First-principles data

Calculations on HfZrO [P2/m] with MACE-MPA-0 (machine-learned potential) (remark: doubtful) yield a ΔH_mix relative to Zr2O (Pnnm) and Hf2O (Pnnm) of 8.897 meV per atom.